Simulation summary

Compound; Space group; Case; Method; Remark; Ionization potential [eV]
SrAl2TiO6(100) surface; C2/c, monoclinic; thickness t = 7.8 Å; LDA; -; 7.2
foordite tin niobate(001) surface; -; thickness t = 8.3 Å; HSE; -; 7.4
CsO3Cl(11-20) surface; R3m, rhombohedral; thickness t = 6.3 Å; r²SCAN; -; 6.6
CsZnAs; P-6m2; (11-20) surface, 8.4 Å film; HISS+SOC; -; 3.7
strontium zinc oxide(100) surface; Pnma, orthorhombic; thickness t = 11.6 Å; BEEF-vdW; -; 5.3
K2HgTe2(010) surface; C2/m, monoclinic; thickness t = 10.6 Å; PBEsol+D3; -; 4.7
SbAsTe3; Pnma, orthorhombic; 2D form, number of layers: 3; r²SCAN+D3(BJ)-ATM; -; 4.9
MoSeTe; -; Bi substituting for Te in a sheet, 1 in 12; r²SCAN; -; 5.0
Pb8S4Te3Se; -; sheet; LDA; doubtful; 4.6
Bi3Sb3S4Te5; P1, triclinic; 2D form, number of layers: 2; rVV10; doubtful; 4.9
Zn5S3Se2; Imm2; (100) surface, 5.8 Å film; HSE; -; 6.5
ordered Mg0.5Cd0.5S(010) surface; Pna2_1, orthorhombic; thickness t = 12.2 Å; EV93; -; 6.1
NaMg2AlSe4(100) surface; I-42m, tetragonal; thickness t = 6.3 Å; HSE; -; 6.0
strontium nickelate(10-10) surface; P6_3mc, hexagonal; thickness t = 18.5 Å; r²SCAN+rVV10; -; 4.5
Hg3STe2(010) surface; Cmc2_1, orthorhombic; thickness t = 3.8 Å; GGA-PBEsol; -; 5.2
KO3Br(11-20) surface; R3m, rhombohedral; thickness t = 11.9 Å; r²SCAN; -; 6.8
Ga3NPAs; Imm2; (100) surface, 3.7 Å film; r²SCAN; -; 5.0
CdHgZn3Se5; Imm2; (100) surface, 6.2 Å film; GGA-PBEsol; -; 5.3
Hf2Zr3S7Se3; -; vanadium incorporated on the Hf sublattice (next to 2 S and 4 Se) in a sheet, 1 of 4 replaced; HSE12s; -; 6.7
P2WO8; -; N incorporated on the P sublattice (N(P)) in a sheet, 1 of 6 replaced; GGA-PBEsol; doubtful: the cell isn't fully relaxed; 9.7
YInI6; C2, monoclinic; 2D form, number of layers: 3; rVV10; -; 6.3
Pb4GeSe5(100) surface; I4, tetragonal; thickness t = 9.5 Å; HSE; -; 4.9
AgCdInS3(010) surface; Cm, monoclinic; thickness t = 8.1 Å; GGA-PBEsol; -; 5.8
MgHgZnTe3(010) surface; Cm, monoclinic; thickness t = 6.7 Å; HSEsol; -; 5.8